First-principles data

With DFT-PBE, we obtain for MoZr2N3 (space group No. 71) (pressure: 12 GPa) a DOS within ~0.2 eV of E_F of 0.416 states/eV per atom.
With DFT-r2SCAN, we obtain for Ge7SSe3Te3 (space group No. 8) a formation energy of -0.09 eV atom⁻¹.